Calculated properties

Crystal; Symmetry; Theory; Second-order elastic constant C44 [GPa]; Polycrystalline Poisson's ratio ν (Hill average); Polycrystalline longitudinal elastic wave velocity vl [km s⁻¹]; Polycrystalline transverse sound velocity [km s⁻¹]; θD from elastic constants [K]
TiMnCoSn; No. 216; PBEsol; 107.4; 0.275; 6.245; 3.478; 485.0